Simulation summary

We ran r²SCAN+rVV10 on Ag2BaSnSe4(001) (I222) on a La2SiO5(100) (P2_1/c) substrate and found that its interfacial work of separation is 0.62 J/m^2, its shortest interfacial contact distance is 2.53 angstrom and its interface dipole is 1.23 eV.

When RuAl on Cd2SeTe(110) is calculated with r²SCAN with HSE06 band edges (remark: this method failed a lab check: a barrier's change between two contacts on one III–V crystal; this method failed a lab check: a barrier's change between two nitrides or other such compounds on Si or Ge), the Schottky barrier Φn is 0.09 eV and the Schottky barrier Φp is 1.01 eV.

We ran r²SCAN+rVV10 on Na2S(111) (Fm-3m) on a PbPo(111) (Fm-3m) substrate and found that its interfacial work of separation is 0.39 J/m^2, its shortest interfacial contact distance is 3.22 angstrom and its interface dipole is -1.01 eV.

We ran r²SCAN on La2Ni3/SiGe(110) and found that its interfacial energy γ is -1.14 J/m^2.

We ran r²SCAN on H interstitial at the MoSi2(110)/Si(111) interface (1.95×10¹⁴ atoms/cm²) (remark: the contact is strongly strained; an idealized interface; this method failed its lab check) and found that its dopant segregation energy (interface minus Si bulk) is -1.58 eV, its E(solute at interface) − E(solute in bulk MoSi2) is -1.32 eV and its partition energy in MoSi2 relative to Si is -0.27 eV.

When a GaN channel with an a-MgO dielectric is calculated with r²SCAN (remark: a learned potential made the glass), the ρ (insulator) is 2.906 g/cm³ and the electronic dielectric constant of the gate insulator is 2.899.

When Te(10-10) (P3_121) on a Ba3Nb2O8(01-15) (R-3m) substrate is calculated with r²SCAN+rVV10, the interfacial work of separation is 0.34 J/m^2, the shortest interfacial contact distance is 2.81 angstrom and the interface dipole is -0.01 eV.

When the interface of KTaO3 with Sr0.5Ca0.5SnO3, pseudomorphic on Sr0.5Ca0.5SnO3(001) is calculated with a dielectric-dependent hybrid + spin-orbit coupling (remark: this method failed a lab check: barrier for electrons), the conduction-band edge of Sr0.5Ca0.5SnO3 above that of KTaO3 is 0.360 eV.

We ran r²SCAN+rVV10 on TiGe2(010) (Fddd) on a ZrS2(0001) (P-3m1) substrate and found that its shortest interfacial contact distance is 2.59 angstrom and its interface dipole is -0.75 eV.

We ran r²SCAN+rVV10 on I4/mcm Ba3SiO5(110) on P2/c YTaO4(001) and found that its interfacial work of separation is 1.77 J/m^2, its shortest interfacial contact distance is 2.14 angstrom and its interface dipole is -2.39 eV.

We ran r²SCAN with HSE06 band edges on VH2/InGaAs2(001) (remark: this method failed its lab check) and found that its Schottky barrier Φn is -0.21 eV and its Schottky barrier Φp is 0.73 eV.

When MgF2(110) (P4_2/mnm) on a TiAl(001) (P4/mmm) substrate is calculated with r²SCAN+rVV10 (remark: this method missed its lab check), the ion-clamped dielectric constant of the film perpendicular to its plane is 1.96.